Computed values

formula	space group	case	theory	remark	result
hydrogen interstitial defect in a-In-Si-O, In/Si = 5/1	-	155-atom sample no. 2	HISS	a learned potential made the glass; not checked against measurements	E_c − E(+1/-1) between the ground-state sites of the two charge states (q = -1: hydride only) -0.71 eV; CTL (+1/-1) depth from the CBM, most stable site at each charge -0.32 eV
F-substituted hydroxylated MgO(111) (13.1 bridging OH/nm² before substitution, 3.3 OH/nm² replaced)	-	reaction OH(surface) + HF(g) → F(surface) + H2O(g), 0.92 nm² cell	r²SCAN+rVV10	not checked against measurements	mean reaction energy between zero coverage and this coverage -0.90 eV; mean ΔE_rxn from 1.1 nm⁻² up to this coverage -0.89 eV
an As dangling bond (backed by two Ga and one Al) near the interface of Al2O3 on As-terminated GaAs(001)	-	1.0 Å into the GaAs from interface 2, the lower As-terminated (001) face of GaAs against Al2O3, total charge +1, reaction: among the atoms of As-H, a step that breaks As-H and forms As-H and As-As	HSE06	one path at one site in one model; the atom ends bonded to another, not bare; not checked against measurements	ΔE = E_final − E_initial -0.43 eV
H-terminated diamond(111) surface, one H atom per outermost C atom	-	adsorbed product of the step C-H* + Hf(NMe2)4 → C-Hf(NMe2)3* + HNMe2, coverage 1.14 per nm²	r²SCAN on r²SCAN+rVV10 geometries	the product may have lower forms	vacuum level with the adsorbate relative to that of the adsorbate-free surface -0.49 eV
gas-phase ligand exchange Nb(N(CH3)2)5 + Al(CH3)3 → Nb(N(CH3)2)4(CH3) + Al(N(CH3)2)(CH3)2	-	-	r²SCAN-D4//ωB97X-D3(BJ)	not checked against measurements	ΔH of reaction at 298 K -8.6 kJ/mol
a-InGaZnO (In:Ga:Zn = 1:3:2)	-	O atom (bonded to 2 Ga and 1 Zn; 2.82 Å from the defect) at interstitial H (charge -1; as H on metal; nearest metals Ga at 1.8 Å, Zn at 1.8 Å, Zn at 2.8 Å, In at 2.9 Å and Ga at 3.1 Å)	r2SCAN	not checked against measurements; a learned potential made the glass; usually not the lowest form at this charge; without the cell's charged background, about 0.2 eV higher per unit of positive charge; with the core hole its sign may differ	ΔE_B(O 1s, initial state) with respect to the pristine-film O average 0.40 eV; initial-state oxygen 1s core-electron binding energy minus that of the same atom without the defect -0.04 eV
H + W(CH3)6 → H2 + W(CH2)(CH3)5 (abstraction, gas phase)	-	-	ωB97X-D3(BJ)	-	length of the new H-H bond in the second product 0.76 angstrom; Mayer bond order (MBO) of the H–H bond formed in the second product 1.00
niobium disilicide (NbSi2)	P6_222	vacancy-assisted Re migration, on Nb's site, paired with a vacancy of Nb	PBEsol on r²SCAN geometries	the same calculation in r2SCAN missed its lab check	E_a for diffusion at constant c_v 4.96 eV
the reaction MoH2Cp2* + O* → MoH2(cyclo[CCHCHCHCH])(Cp)* + OH* on Mo(110) precovered with 11.4 O per nm²	-	1.75 nm² cell	r²SCAN+rVV10//rev-vdW-DF2	the same calculation in rev-vdW-DF2 missed its lab check on clean surfaces' barriers; an adsorbate's ring lies on the surface, and has nearly left its metal; the layer rearranges into a lower form than its reference; the layer has a lower arrangement that the search missed; the barrier may be far too high, as the path may not begin at the reactant's lowest pose; the layer rearranges into a higher form than its reference, and a lower one may exist	transition-state energy relative to the separately adsorbed reactants 1.81 eV
COOH/HfSi(210) (Si termination, lattice parameters b < c < a)	-	-	optB88-vdW//rev-vdW-DF2	the same calculation in rev-vdW-DF2 missed its lab check	formation energy taking H2O(g), CH4(g) and H2(g) as reference states 0.98 eV
LaCl3 (bulk)	P63/m	etch reaction LaCl3(s) + CH3SH(g) → LaCl2(SCH3)(g) + HCl(g)	r²SCAN+rVV10	-	overall ΔE per removed atom 4.35 eV
monoclinic HfO2(010) between TiN(001) electrodes	-	Hf atom (bonded to 4 O at 2.04 to 2.17 Å, 1 C at 2.07 Å and 1 N at 2.32 Å; bonded to the added C; 2.3 Å into the monoclinic HfO2(010) from the electrode's outer plane) at interstitial C (2.1 Å into the monoclinic HfO2(010) from the electrode's outer plane) in a stack	r²SCAN ΔSCF	atoms' shifts narrowly missed their lab check; one small model of the interface; the stack has a lower, rebuilt form; includes a wider rearrangement of the stack; atoms move off their sites; the oxide's binding energies are probably too high	Hf 4f binding energy relative to gas-phase HfF4 (solid referenced to the Fermi level, gas to the vacuum level) -9.49 eV
the product complex of the gas-phase silylation Nb(N(CH3)2)5 + Si2H6 → Nb(N(CH3)2)4(SiH3) + SiH3N(CH3)2	-	singlet	r²SCAN-D4//ωB97X-D3(BJ)	not checked against measurements	298 K enthalpy referenced to the isolated reactants 1.4 kJ/mol
clean (111) surface of bixbyite Y2O3	-	reaction YCl3(CH3CN)* + 3 H* (on O) → Y vacancy holding 3 H + YCl3(CH3CN)(g) at a top Y atom (originally bonded to 5 O), 1.94 nm² cell	r²SCAN+rVV10	not checked against measurements; a state may be metastable	etch product desorption energy 6.50 eV
RhAl	Pm-3m	Mg on Rh's site	optB86b-vdW on r²SCAN geometries	not checked against measurements	solution energy of Mg relative to bulk Mg and bulk Rh 2.77 eV
adsorbed SiH4 on Si-terminated Mo3Si(110) carrying 8.9 pre-adsorbed Cl per nm²	-	1.35 nm² cell	rev-vdW-DF2	-	net Bader charge of the adsorbate 0.01 e; work function shift upon adsorption -0.05 eV; ω_max of the adsorbate (harmonic) 2181 cm-1